Simulation summary

Crystal & Space group & Case & Theory & Remark & [001] migration barrier ΔE$_{mig}$ without zero-point vibrational energy (ZPVE) [eV] & E$_{m}$ along [001] (incl. r2SCAN ZPE) [eV] \\
\hline
N$_{6}$Ta$_{5}$ & P6$_{3}$/mcm, No. 193 & H hopping between interstitial positions & RPBE on rescaled r2SCAN geometries & not checked against measurements; the real crystal is probably full of vacancies, unlike this ideal one & 1.52 & 1.35 \\
O$_{2}$Ru & P4$_{2}$/mnm, No. 136 & Cl hopping between interstitial positions, stable configuration: substitutional Cl on the O sublattice plus the ejected O atom & RPBE on rescaled r2SCAN geometries & not checked against measurements; run without spin, though r2SCAN would give the crystal moments; an unconverged hop may be higher; reaching this path from the most stable site may cost more & 1.03 & 1.01 \\
Ti5Si3 & P63/mcm & Br migration by the interstitial mechanism & PBEsol on rescaled r2SCAN geometries & not checked against measurements & 2.75 & 2.74 \\